Computed values

| formula | symmetry | system | functional | remark | result |
|---|---|---|---|---|---|
| C on O's site in a stack of monoclinic ZrO2(010) between TiN(001) electrodes with 5.5 more O per nm² | - | 10.0 Å from the electrode's outer plane at interface 1, in the monoclinic ZrO2, at a site bonded to 3 Zr, 9.2×10¹³ per cm² | LAK | one site in one model | defect charge state with EF aligned to the electrode Fermi level -1 e; Bader charge transfer from defect to electrode, in electrons gained by the electrode -0.35; Bader effective charge of the C atom (negative = electrons gained) -1.45 e |
| Ru(0001) whose terrace holds 1.0 F atoms per nm² | - | etch step *RuF + *F → RuF2(g) (the Ru is an adatom, and takes F from the terrace), 1.01 nm² slab cell | r²SCAN+rVV10 | not checked against measurements | energy of reaction to the adsorbed products, desorption energy not included 0.37 eV |
| zinc-blende SiGe | - | Va_Si-B_Ge, an ordered alloy, charge -1, spin 1, about C3v symmetry, nucleus: Si with 4 Ge at 2.40 to 2.42 Å, 2.42 Å from the atom with the most spin, mean of 3 alike | DFT-HSE06 | the ground state is unsure | ∫(ρ↑ − ρ↓) dV over the atom's Voronoi cell 0.029 electrons; PAW-sphere s spin population of the atom 0.001 electrons; site-projected net spin of p character (PAW sphere) 0.005 electrons; atomic d spin population ρd (PAW sphere) 0.002 electrons |
| O atom adsorbed on Mo(110) at an O precoverage of 6.2 nm⁻² | - | slab cell with a surface area of 1.12 nm² | r²SCAN+rVV10//rev-vdW-DF2 | the same calculation in rev-vdW-DF2 missed its lab check on clean surfaces | formation energy referenced to gas-phase H2O and H2 -1.62 eV; change in E_ads with respect to the pristine surface (positive = less strongly bound) 0.30 eV |
| bare TiN(100) slab | - | reaction Ru(chd)(CO)3 → Ru(chd)(CO)2* + CO* (Ru(chd)(CO)3 = tricarbonyl(1,3-cyclohexadiene)ruthenium), 1.16 nm² periodic slab, gas held at 10 Pa | transition-state theory on rev-vdW-DF2//r²SCAN+rVV10 | this method missed its lab check on sticking probabilities; the product can fall back, so it assumes a further step that takes 1 s | log10 of the net rate per site in s⁻¹ at 150 °C, ignoring competing reactions -3.1; log10 of the net rate per site in s⁻¹ at 250 °C, ignoring competing reactions -5.4; log10 of the net rate per site in s⁻¹ at 350 °C, ignoring competing reactions -7.0; log10 of the net rate per site in s⁻¹ at 450 °C, ignoring competing reactions -8.1 |
| SiO2(101) (α-cristobalite, single SiOH: 4.9 nm⁻²) | - | C atom (in C2H7HfO3; bonded to 3 H and O; one of 2 alike) of the adsorbed product of the step O-Hf(OMe)3* + H2O → O-Hf(OH)(OMe)2* + MeOH (earlier: Hf(OMe)4 monomer binds at O-H and loses OMe as MeOH), coverage 0.61 × 10¹⁴ cm⁻² | r²SCAN+rVV10 | the product may have lower forms | d(C–H) 1.09 Å; d(C–O) 1.41 Å; height above the topmost non-hydrogen atom of the adsorbate-free surface 1.4 Å |
| gas-phase dissociative electron attachment e⁻ + MgCp(SH) → Mg(SH)⁻ + Cp | - | - | ωB97M-V//ωB97X-D3(BJ) | not checked against measurements | Eth (thermochemical, 0 K) 2.15 eV |
| antiparallel bilayer of InSe midway between AbbA BaaB and AbbA CbbC stacking | - | stacking order: bottom → top, anions: uppercase | rev-vdW-DF2 in Quantum ESPRESSO on VASP's geometries | not checked against measurements; sensitive to the choice of valence shells | energy relative to AbbA BaaB stacking 13.78 meV per unit cell |
| HfO2 | Pca21 | Sr on Hf's site | r²SCAN with HSE06 band edges | a further charge may be stable | lowest thermodynamically stable charge state -2 e |
| surface reaction Co(CH2CHCH2)(CO)_ads → Co(CH2CHCH2)_ads + CO_ads on CoSi2(111), Si termination | - | - | RPBE//rev-vdW-DF2 | - | forward barrier Ea,fwd, referenced to the adsorbed reactant 0.33 eV |
| amorphous In-Ga-O with In:Ga = 3:1 | - | O atom (bonded to 3 In; 2.57 Å from the defect) at interstitial H (charge -1; as H on metal; nearest metals In at 1.9 Å, In at 2.0 Å, Ga at 3.0 Å, In at 3.1 Å and In at 3.4 Å) | DFT-r2SCAN | such values missed their lab check; a learned potential made the glass; usually not the lowest form at this charge; includes a lasting rearrangement of the glass | ¹⁷O C_Q 4.75 MHz; quadrupole asymmetry parameter η 0.85 |
| an extra Sb atom in amorphous Si3N4 | - | charge -1, Fermi level at mid-gap, mean over cells' lowest sites | PBEsol on r²SCAN geometries | not checked against measurements; a learned potential made the glass; the guest binds to a flaw of the glass in some cells | E_sol vs. bulk Sb 3.31 eV; dissolution energy with respect to a free Sb atom 0.21 eV |